Calculated properties

When CsVMoCl6 [No. 156] is calculated with r2SCAN+rVV10, the heat of formation is -1.71 eV per atom. We ran r2SCAN+U+rVV10 on 4H-BaMnO3 [No. 194] and found that its heat of formation is -2.56 eV per atom. When LiMg3S2Br3 [No. 156] is calculated with r2SCAN+rVV10, the heat of formation is -1.63 eV per atom. When Rb2NbSCl5 [No. 8] is calculated with r2SCANh, the heat of formation is -1.83 eV per atom. We ran HSEsol on KAcSiS4 [No. 11] and found that its heat of formation is -1.66 eV per atom. We ran r2SCAN+rVV10 on Cs3Pt2 [No. 167] and found that its heat of formation is -0.12 eV per atom. We ran r2SCAN+rVV10 on RbSmO2 [No. 166] and found that its heat of formation is -2.92 eV per atom. When N3S4Cl [No. 63] is calculated with r2SCAN+D4, the heat of formation is 0.34 eV per atom. We ran DFT (r2SCAN) on Pa3Pt2Si4 [No. 189] and found that its heat of formation is -0.90 eV per atom. When Ti5W3B4N4 [No. 25] is calculated with DFT (r2SCAN), the heat of formation is -1.24 eV per atom. When SrGa2Se4 [Cccm] is calculated with r2SCAN+D3, the heat of formation is -1.24 eV per atom. When LaY4Co2 [No. 15] is calculated with DFT (PBE), the heat of formation is -0.14 eV per atom. When Ti6InPb [R-3m] is calculated with DFT (r2SCAN), the heat of formation is -0.09 eV per atom. When ErScNi4 [No. 216] is calculated with DFT (PBE), the heat of formation is -0.50 eV per atom. We ran DFT (PBE) on TbWB4 [No. 65] and found that its heat of formation is -0.58 eV per atom. We ran DFT (r2SCAN) on Ba2GdPaO6 [Fm-3m] and found that its heat of formation is -3.56 eV per atom. When RhTe [No. 194] is calculated with r2SCAN+D4, the heat of formation is -0.36 eV per atom. When Cs2ZnNiO4 [I-4] is calculated with r2SCAN+U, the heat of formation is -1.23 eV per atom. When Lu2Se3 [No. 62] is calculated with r2SCAN+rVV10, the heat of formation is -2.05 eV per atom. When BaBeO2 [No. 227] is calculated with hybrid DFT (HSE06), the heat of formation is -2.43 eV per atom. When Rb2PdS6 [No. 84] is calculated with r2SCAN+rVV10, the heat of formation is -0.65 eV per atom. When Cs4Ag3InTe4Cl2 [No. 21] is calculated with DFT (r2SCAN), the heat of formation is -1.09 eV per atom. When LaI9 [No. 167] is calculated with r2SCAN+rVV10, the heat of formation is -0.58 eV per atom. When Ru2FeGa [No. 123] is calculated with DFT (r2SCAN), the heat of formation is -0.19 eV per atom.